Calculated properties

When the etch step H(g) → H (on the site's neighbour Si), with none of the surface's bonds parted (the first reaction of H• near the Si-Si back bond of (*Si)2SiCl2; once the site has reacted with 1 Cl2) on Si0.5Ge0.5(100)-2×1 with one Cl saturating the dangling bond of each dimer atom (near the site: one Si that starts bonded to Si at 2.33, Si at 2.35, Si at 2.35 and Ge at 2.41 Å, 1.22 nm² cell) is calculated with r2SCAN+rVV10 (remark: includes the strain of a crowded layer; one random arrangement of the alloy; the saddle may be that of another motion), the change in the cell's outward dipole (at the transition state, from the surface before the step) is 0.01 e Å, the Hirshfeld charge of the reacting Si atom (at the transition state) is -0.01 e and the Hirshfeld charge of the reacting H atom (at the transition state) is -0.03 e. When the etch step (*O)SiF2(CH3) + HF(g) + NH3(g) → *OH + NH3(g) + SiF3(CH3)(g) (HF breaking the last Si-O back bond, with NH3 as the proton's relay) on α-cristobalite SiO2(101) with 4.9 single silanols per nm² (1.63 nm² cell) is calculated with r2SCAN+rVV10, the change in the cell's outward dipole (after the step, with any gaseous product gone, from the surface before the step) is -0.03 e Å.